First-principles data

compound & system & theory & remark & ²H C_Q [MHz] & η (EFG) \\
\hline
InGaZnO₄ with an amorphous structure & H atom (of a hydroxyl; nearest O at 0.969 and 2.47 Å; its O has Zn at 2.08 Å (which has 4 O), In at 2.22 Å (6 O), Zn at 2.26 Å (5 O)) at interstitial H (charge -1; as a hydroxyl; nearest metals Zn at 2.4 Å, Zn at 2.5 Å, In at 2.6 Å, Zn at 3.0 Å and Ga at 3.4 Å) & DFT (r2SCAN) & such values missed their lab check, which had only other elements; a learned potential made the glass; metals trap two of the electrons, and in HSE06 such forms are almost never as stable as charge +1 & 0.296 & 0.04 \\